First-principles data

PET-OMat-S (machine-learned potential) predicts that MoNbN [P3m1] has a Voigt–Reuss–Hill shear modulus of 79.49 GPa, a Young's modulus (Voigt–Reuss–Hill average) of 213.2 GPa, an elastic stiffness constant C$_{11}$ of 350.3 GPa, an elastic stiffness constant C$_{12}$ of 124.7 GPa, an elastic stiffness constant C$_{13}$ of 171.3 GPa and an elastic stiffness constant C$_{33}$ of 394.4 GPa.

MACE-MPA-0 (machine-learned potential) predicts that Li$_{8}$SrMgB$_{4}$O$_{12}$ [P2/m] has a Voigt–Reuss–Hill shear modulus of 34.54 GPa, a Young's modulus (Voigt–Reuss–Hill average) of 89.99 GPa, a Poisson's ratio (Hill) of 0.302, a longitudinal wave velocity of the polycrystalline aggregate of 6.972 km/s, a shear sound speed (polycrystalline) of 3.711 km/s and a Θ$_{D}$ (elastic) of 568.2 K.

PET-OMat-S (machine-learned potential) predicts that VSiC$_{2}$ [P3m1] has a Voigt–Reuss–Hill shear modulus of 77.51 GPa, a Young's modulus (Voigt–Reuss–Hill average) of 205.4 GPa, an elastic stiffness constant C$_{11}$ of 344.4 GPa, an elastic stiffness constant C$_{12}$ of 116.1 GPa, an elastic stiffness constant C$_{13}$ of 118.5 GPa and an elastic stiffness constant C$_{33}$ of 366.5 GPa.

PET-OMat-S (machine-learned potential) predicts that ZnPbPSb [Pmm2] has a Voigt–Reuss–Hill shear modulus of 20.26 GPa, a Young's modulus (Voigt–Reuss–Hill average) of 52.85 GPa, a Poisson's ratio (Hill) of 0.304, a longitudinal wave velocity of the polycrystalline aggregate of 3.452 km/s, a shear sound speed (polycrystalline) of 1.831 km/s and a Θ$_{D}$ (elastic) of 197.8 K.

PET-OMAD-S (machine-learned potential) gives In2GaPSb2 [I-4m2] a Voigt–Reuss–Hill shear modulus of 25.02 GPa, a Young's modulus (Voigt–Reuss–Hill average) of 64.37 GPa, an elastic stiffness constant C$_{11}$ of 90.30 GPa, an elastic stiffness constant C$_{12}$ of 21.30 GPa, an elastic stiffness constant C$_{13}$ of 39.06 GPa and an elastic stiffness constant C$_{33}$ of 72.31 GPa.

MACE-MPA-0 (machine-learned potential) gives SrSnZr$_{2}$O$_{6}$ [Pmm2] a Voigt–Reuss–Hill shear modulus of 50.42 GPa and a Young's modulus (Voigt–Reuss–Hill average) of 132.6 GPa.

r2SCAN predicts that rock-salt InN [Fm-3m] has a Voigt–Reuss–Hill shear modulus of 109.3 GPa, a Young's modulus (Voigt–Reuss–Hill average) of 274.2 GPa, an elastic stiffness constant C$_{11}$ of 293.2 GPa, an elastic stiffness constant C$_{12}$ of 132.1 GPa and an elastic stiffness constant C$_{44}$ of 134.1 GPa.

PET-OMat-S (machine-learned potential) gives SrNi$_{2}$GaSi [I4mm] a Voigt–Reuss–Hill shear modulus of 27.49 GPa, a Young's modulus (Voigt–Reuss–Hill average) of 72.03 GPa, an elastic stiffness constant C$_{11}$ of 136.8 GPa, an elastic stiffness constant C$_{12}$ of 17.63 GPa, an elastic stiffness constant C$_{13}$ of 49.46 GPa and an elastic stiffness constant C$_{33}$ of 73.02 GPa.